Calculated properties

1. Si4O5N2 on Si(001), Si atom (bonded to 1 H at 1.47 Å, 1 O at 1.62 Å and 2 N at 1.74 to 1.78 Å; 1.9 Å into the amorphous Si4O5N2 from the interface) in a stack: r2SCAN ΔSCF on HSE06 geometries (remark: atoms' shifts narrowly missed their lab check; one small model of the interface; the frozen core made Si's shifts 12% too large in test molecules; includes this model's interface dipole) Si 2p CLS vs. mean BE inside the Si 2.79 eV
2. ferroelectric Pca2_1 Hf0.5Zr0.5O2(111) film sandwiched between Ru(0001) electrodes under short-circuit conditions, 6 cation planes thick, ordered alloy, hcp Ru strained to fit the film, abrupt single-domain model, polarization counted from cubic fluorite, polarized from bottom to top, with one added H atom just under cation plane 2 from the bottom (by its place in the cubic fluorite), one per 45 Å², neutral cell: RPBE on r2SCAN+rVV10 geometries (remark: not checked against measurements) formation energy of the added H (relative to H2 at 0 K, uncorrected) 0.67 eV
3. gaseous SiClBrI, name: bromochloroiodosilyl radical: ωB97X-D3(BJ) mode 1 harmonic frequency (6 modes sorted low to high) 94 cm⁻¹, mode 2 harmonic frequency (6 modes sorted low to high) 123 cm⁻¹, mode 3 harmonic frequency (6 modes sorted low to high) 179 cm⁻¹, mode 4 harmonic frequency (6 modes sorted low to high) 351 cm⁻¹, mode 5 harmonic frequency (6 modes sorted low to high) 471 cm⁻¹, mode 6 harmonic frequency (6 modes sorted low to high) 571 cm⁻¹
4. ZrCp(NMe2)3 adsorbed on α-cristobalite SiO2(101) with 4.9 single silanols per nm², coverage 0.61 per nm², reacted: ZrC11H24N3 (with H from the surface, on O): rev-vdW-DF2//r2SCAN+rVV10 (remark: the same calculation in r2SCAN+rVV10 missed its lab check; other products may be lower) reactive adsorption energy from the gas (negative if exothermic) -2.06 eV
5. NF3 + clean bixbyite Y2O3(111) system, coverage 0.52 per nm², intact: RPBE-D3//r2SCAN+rVV10 (remark: not checked against measurements; at best metastable, as a reacted form is lower in r2SCAN+rVV10) adsorption energy E_ads (negative = exothermic) -0.21 eV
6. dissociative electron ionisation of an isolated AlH(NiPr2) molecule into AlH⁺, neutral NiPr2 and 2 outgoing electrons: PBE0-D3(BJ)//ωB97X-D3(BJ) (remark: not checked against measurements) 0 K thermochemical threshold energy 10.59 eV
7. elementary step CHCH2CH2C* + * → CCH2CH2C* + H* on Ru(0001): RPBE//rev-vdW-DF2 activation energy (E_a) relative to the adsorbed reactant state 0.12 eV
8. bare monoclinic HfO2(-111), one impact of a neutral 25 eV Ne atom, incident along the normal, aimed at a point 0.1 Å from the highest Hf atom, on a line that passes 1.69 Å from O at the top and 0.10 Å from Hf 0.9 Å below the top, slab at 0 K, depths below the host's highest atom, negative above it: r2SCAN molecular dynamics (remark: one trajectory, not a mean) projectile kinetic energy E_k at time 0.8 fs 25.01 eV, projectile kinetic energy E_k at time 5 fs 25.00 eV, projectile kinetic energy E_k at time 9.2 fs 24.87 eV, projectile kinetic energy E_k at time 13.5 fs 23.46 eV, projectile kinetic energy E_k at time 19.2 fs 1.97 eV, projectile kinetic energy E_k at time 20 fs 0.24 eV
9. a-MoO3 with 4.1 OH/nm² (Mo native oxide model), H2 adsorbed on a full inhibitor layer of (dimethylamino)trimethylsilane (bound by SiMe3(NMe2) + H* → SiC3H9* + C2H7N; 2.7 per nm²), 1.46 nm² cell, gas at 10 Pa: transition-state theory on r2SCAN+rVV10 (remark: this method missed its lab check on layers' densities and losses; one patch of a glass that a learned potential made) log10 of the equilibrium fractional coverage by the intact molecule at 250 °C, ignoring reactions -9.3
10. solid Sc(C5H7O3)3 (C5H7O3 has SMILES COC(=O)C=C(C)[O-]), molecular crystal, space group P-1, 2 formula units per primitive cell, hypothetical packing copied from the Al analogue: rev-vdW-DF2 mean Sc–O bond distance 2.097 Å, shortest O···H contact between neighbouring molecules 2.45 Å, shortest C···H contact between neighbouring molecules 2.77 Å, shortest intermolecular H···H distance 2.25 Å, shortest Sc···C contact between neighbouring molecules 4.32 Å
11. InGaZnO4 in the amorphous phase, O atom (of a hydroxyl; neighbours Zn at 1.94 Å (which has 4 O), Zn at 1.95 Å (4 O), In at 2.56 Å (4 O); H at 0.995 Å; 1.0 Å from the defect) at interstitial H (charge -1; as a hydroxyl; nearest metals Zn at 2.4 Å, Zn at 2.4 Å, Zn at 2.4 Å, Zn at 2.9 Å and Zn at 3.0 Å): DFT (r2SCAN) (remark: not checked against measurements; a learned potential made the glass; metals trap two of the electrons, and in HSE06 such forms are almost never as stable as charge +1; includes a lasting rearrangement of the glass; without the cell's charged background, about 0.2 eV higher per unit of positive charge; with the core hole its sign may differ) initial-state chemical shift of the O 1s binding energy from its mean in the defect-free film 0.44 eV, initial-state oxygen 1s core-electron binding energy minus that of the same atom without the defect 0.57 eV
12. the gas-phase dissociative electron attachment e⁻ + AlH2(PH3) → AlH(PH3) + H⁻: PBE0-D3(BJ)//ωB97X-D3(BJ) (remark: not checked against measurements) 0 K thermochemical threshold energy 1.84 eV